Calculated properties

Formula	Space group	System	Theory	Remark	Result
4H-SiC	-	F-vacancy pair (F(C)–V(Si)), hexagonal (h) Si site and quasicubic (k) C site, spin moment 2 μB (q = +1) and 1 μB (q = 0), metastable at q = 0	HISS	such values missed their lab check	PL FWHM (0 K, electron capture, initial charge +1) 0.45 eV; spectral width of the emission at T = 0 K (h⁺ capture, initial q = 0) 0.40 eV
baddeleyite-type HfO2	-	Re atom occupying a Hf lattice site (Re(Hf)), net magnetization 2 μB (q = -1), 3 μB (q = -2)	DD-r2SCAN	a lower electronic state was found; one charge is never the lowest (negative U); the spin is unsure; one vibration describes it poorly; the host also self-traps holes; such values missed their lab check	spectral width of the emission at T = 0 K (h⁺ capture, initial q = -2) 0.42 eV
α-quartz SiO2	No. 154	Mg-H pair (Mg(Si)–H(i)), net magnetization 1 μB (q = 0), 0 μB (q = -1)	r2SCAN	such values missed their lab check	PL FWHM (0 K, electron capture, initial charge 0) 0.56 eV
diamond cubic Si	No. 227	substitutional Re (Re(Si)), net magnetization 1 μB (q = 0), 0 μB (q = -1)	DD-r2SCAN	such values missed their lab check	PL FWHM (0 K, electron capture, initial charge 0) 0.10 eV; spectral width of the emission at T = 0 K (h⁺ capture, initial q = -1) 0.10 eV
beta-Si3N4	-	Mn atom occupying a Si lattice site (Mn(Si)), net magnetization 4 μB (q = -1), 5 μB (q = -2)	HISS	such values missed their lab check	PL FWHM (0 K, electron capture, initial charge -1) 0.67 eV; spectral width of the emission at T = 0 K (h⁺ capture, initial q = -2) 0.63 eV
wurtzite AlN	P63mc	Y on Al's site next to a vacancy of Al, net spin 1 μB at charge -2 and 0 μB at charge -3, in a metastable form at charge -2	r2SCAN	such values missed their lab check	PL FWHM (0 K, electron capture, initial charge -2) 0.43 eV
bixbyite In2O3	-	vacancy-H pair (V(O)–H(i)), net spin moment: 1 μB for charge +2, 0 μB for charge +1, metastable defect configuration for charge +1	HSE06	one charge is never the lowest (negative U); the pair isn't bound at some charges; the host also self-traps holes; such values missed their lab check	spectral width of the emission at T = 0 K (h⁺ capture, initial q = +1) 0.37 eV
α-Al2O3	No. 167	Ir atom occupying an Al lattice site (Ir(Al)), net magnetization 0 μB (q = 0), 1 μB (q = -1)	HSE06	such values missed their lab check	spectral width of the emission at T = 0 K (h⁺ capture, initial q = -1) 0.81 eV
wurtzite GaN	P63mc	Sc on Ga's site next to a vacancy of Ga, net spin 2 μB at charge +1 and 3 μB at charge 0	HISS	may be a broken-symmetry spin state; the spin is unsure; the pair isn't bound at some charges; such values missed their lab check	PL FWHM (0 K, electron capture, initial charge +1) 0.36 eV
zinc blende Si0.5Ge0.5	No. 216	Co atom occupying a Si lattice site (Co(Si)), ordered alloy, total magnetic moment 1 μB for q = 0 and 2 μB for q = -1	r2SCAN	may be a broken-symmetry spin state; such values missed their lab check	PL FWHM (0 K, electron capture, initial charge 0) 0.07 eV; spectral width of the emission at T = 0 K (h⁺ capture, initial q = -1) 0.05 eV
diamond-cubic Ge	Fd-3m	Au on Ge's site, net spin 0 μB at charge +1 and 1 μB at charge 0	HISS	the spin is unsure; such values missed their lab check	PL FWHM (0 K, electron capture, initial charge +1) 0.07 eV
baddeleyite (ZrO2)	-	Rh atom occupying a Zr lattice site (Rh(Zr)), net magnetization 1 μB (q = -2), 0 μB (q = -3)	HSE06	one charge is never the lowest (negative U); the host also self-traps holes; such values missed their lab check	spectral width of the emission at T = 0 K (h⁺ capture, initial q = -3) 0.49 eV
ordered Hf0.5Zr0.5O2	No. 7	W atom occupying a Hf lattice site (W(Hf)), net magnetization 2 μB (q = -2), 1 μB (q = -3)	r2SCAN	one charge is never the lowest (negative U); the host also self-traps holes; such values missed their lab check	spectral width of the emission at T = 0 K (h⁺ capture, initial q = -3) 0.40 eV